Computed values

DFT (r2SCAN) predicts that Sc<sub>7</sub>Ir<sub>2</sub>Te<sub>2</sub> (space group Imm2) has a mean imaginary part of the interband dielectric function from 800 to 2500 nm of 31. r²SCAN shifted to the HSE06 gap predicts that Y4Ge3S12 (space group R3c) has an ordinary refractive index at 589 nm of 2.71 and a refractive index along the c axis at 589 nm of 2.72. r²SCAN+U predicts that Sr2Y4Cu2Fe2O13 (space group C2/c) has an average net Bader charge per Sr atom of 1.62 e, an average net Bader charge per Y atom of 2.22 e, an average net Bader charge per Cu atom of 1.12 e, an average net Bader charge per Fe atom of 1.78 e and an average net Bader charge per O atom of -1.38 e. DFT (r2SCAN) gives RhAl<sub>5</sub> (space group I4/mcm) an unscreened Drude plasma frequency ħω_p of 3.09 eV, a minimum unscreened plasma energy over polarizations of 2.90 eV, a lowest plasmon energy of 17.51 eV, a solar absorptance α<sub>s</sub> (opaque) of 43 %, a VLT (10 nm film) of 16 % and a width of the energy range where the principal components of Re ε differ in sign of 0.00 eV.